[r²SCAN] tetragonal intermetallic Fe3Al4 (I4/mmm): ⟨ε_2^inter⟩ (800–2500 nm) = 18
[r²SCAN] monoclinic lithium scandium protactinium sulfide (Li3Sc2PaS6) (C2/m): volume = 19 A^3/atom
[r²SCAN] orthorhombic intermetallic Mg3AuZn (Imma): enthalpy of formation = -0.3 eV atom⁻¹
[r²SCAN] AgMn2S4 (P2/m): μ_0M_s = 0.61 T, spin polarisation at the Fermi level = 100 %